BaRuNiO6 (barium ruthenium nickel oxide) in P312, #149 / MACE-MPA-0 (machine-learned potential) / lowest zone-centre optic mode frequency (negative when imaginary): -81.95 cm^-1
NbSi (niobium silicide) in Cmcm, #63 / PET-OMAD-S (machine-learned potential) / lowest zone-centre optic mode frequency (negative when imaginary): 154.8 cm^-1
magnesium germanium phosphide (MgGeP2) in I-42d, #122, biaxially strained by +2% in the (100) plane / HISS+SOC / lowest zone-centre optic mode frequency (negative when imaginary): 123.7 cm^-1
P3PbSbSn2Zn in P1, #1 / r²SCAN / lowest zone-centre optic mode frequency (negative when imaginary): 55.48 cm^-1
RuRh2Al3 intermetallic in P4/mmm, #123 / HSE / lowest zone-centre optic mode frequency (negative when imaginary): 121.6 cm^-1
MoGaO4 in Cmmm / LDA / lowest zone-centre optic mode frequency (negative when imaginary): 97.26 cm^-1
ZrNi2Sn intermetallic in P63/mmc, #194 / GGA-PBEsol / lowest zone-centre optic mode frequency (negative when imaginary): 95.23 cm^-1 / ρph(300 K) in the ab plane: 26.05 uOhm cm / phonon-limited resistivity along the c axis at 300 K: 72.49 uOhm cm / e-ph coupling constant: 0.338 / electronic MFP λe (T = 300 K): 5.639 nm
MgY2Rh2 intermetallic in Immm, #71 / GGA-PBEsol / lowest zone-centre optic mode frequency (negative when imaginary): 105.7 cm^-1
hexagonal gallium telluride in P63/mmc, #194, ε = +2.4% along [1-100], all other strain components zero / r2SCAN+D3(BJ) / lowest zone-centre optic mode frequency (negative when imaginary): 14.76 cm^-1
LiHg2AlSe4 (lithium mercury aluminum selenide) in I-4, #82 / r²SCAN / lowest zone-centre optic mode frequency (negative when imaginary): 28.23 cm^-1 / ⟨ε∞⟩: 6.913 / long-wavelength index of refraction (isotropic average): 2.629
Mg2Se3Sn2Te in Cm, #8, biaxially strained by -2% in the (100) plane / GGA-PBEsol / lowest zone-centre optic mode frequency (negative when imaginary): 66.09 cm^-1
In3Pd3Pt3Sc2Zr in Imm2, #44, biaxially strained by +1% in the (100) plane / GGA-PBEsol / lowest zone-centre optic mode frequency (negative when imaginary): 25.71 cm^-1